Simulation summary

HSE06 hybrid DFT gives an O vacancy near the interface of HfO2 on GaN(0001) (3.0 Å into the amorphous HfO2 from interface 1, the Ga face, (0001), of GaN against HfO2, total charge +1, reaction: H in the O vacancy → the vacancy + H on a nearby anion) (remark: one path at one site in one model; the products have a lower arrangement; not checked against measurements) a reverse barrier of 0.36 eV and a reaction energy of 2.60 eV.
r²SCAN+rVV10//rev-vdW-DF2 gives the reaction 2 Co(EtCp)2(g) + SiHCl3(g) → Co2Si(s) + 11/3 cyclo[C(CHCH3)CHCHCHCH](g) + 7/6 C2H4(g) + 3 HCl(g) (remark: this method missed its lab check, putting depositions too far uphill) a reaction energy without zero-point or thermal corrections of 6.00 eV, a ΔrG at 200 °C, pi = 1 bar for every gas of 1.92 eV, a ΔrG at 300 °C, pi = 1 bar for every gas of 1.16 eV and a ΔrG at 400 °C, pi = 1 bar for every gas of 0.41 eV.
LAK on r²SCAN geometries gives an In atom (neighbours O at 2.08, 2.16, 2.20, 2.34 and 2.43 Å; H at 1.84 Å; nearest metal Ga at 3.19 Å; 1.84 Å from the defect) at an O vacancy holding one H (charge -1; as H on metal; the missing O was bonded to 1 In, 2 Ga and 1 Zn; nearest metals Zn at 2.1 Å, In at 2.2 Å, Ga at 2.2 Å, Ga at 2.8 Å and Zn at 3.1 Å) in amorphous multicomponent oxide with In, Ga and Zn cations in a mole ratio of 1:4:1 (remark: such values missed their lab check, which had only other elements; a learned potential made the glass; it may ionize in a larger cell; metals trap two of the electrons, and in HSE06 such forms are almost never as stable as charge +1) a nuclear quadrupole interaction constant C_Q(¹¹⁵In) of 338 MHz and an asymmetry parameter of the nuclear quadrupole interaction of 0.27.
DLPNO-CCSD(T)/CBS//B3LYP-D4 plus ωB97M-V/SMD solvation predicts that the reaction of HCl with AlCl2(H2O)–PH2 (model compound for AlP) that cleaves the Al–P linkage in aqueous solution (pathway with the new ligand coordinating to the metal first, 3 additional explicit waters, preformed etchant complex at 1 mol/L) (remark: this method missed its lab check; includes the metal's uptake of water; the metal may hold too few waters) has a Gibbs free energy of the product complex relative to the separated reactants at 25 °C of -97.6 kJ mol⁻¹.
r²SCAN with HSE06 band edges gives vanadium at the gallium position in GaAl7N8 (Cm, #8) (ordered alloy) (remark: less sure for a partly filled d or f shell; the host's gap may be too narrow; this method missed its lab check) a (2+/+) CTL above the VBM of 1.70 eV, a (2+/+) CTL below the CBM of 3.53 eV, a (+/0) CTL above the VBM of 2.56 eV, a (+/0) CTL below the CBM of 2.67 eV, a (0/-) CTL above the VBM of 4.76 eV and a (0/-) CTL below the CBM of 0.47 eV.
HSE06 hybrid DFT gives Al on Ga's site next to interstitial N in wurtzite GaN (P63mc) (in its lowest form at each charge) (remark: it may have changed its form; not checked against measurements) a (+1/0) charge transition level above the VBM at +2% biaxial strain in the (001) plane of 1.850 eV.
HISS predicts that N_O in MgO (μ_tot(q = 0) = 1 μB, μ_tot(q = -1) = 0 μB) (remark: from an extrapolated curve; such values missed their lab check) has a reorganisation energy λ for q = 0, starting at the q = -1 equilibrium geometry of 1.38 eV and an electron–phonon coupling strength (Huang–Rhys factor) in charge state 0, from the geometry of charge state -1 of 20.
B3LYP-D4/C-PCM gives the reaction of HF with Si(OH)3–OSi(OH)3 (model compound for SiO2) that cleaves the Si–O linkage in aqueous solution (2 additional explicit water molecules, 1 M etchant, associative mechanism) (remark: this method missed its lab check) a rise in G at 25 °C evaluated between the same two points as the ωB97M-V barrier of 61.9 kJ mol⁻¹.